Computed values

At the TASK level, a sheet of SnZnS2 (two layers, parallel, S over S) shows a density of states within about 0.2 eV of the Fermi level of 0.239 states/eV per atom.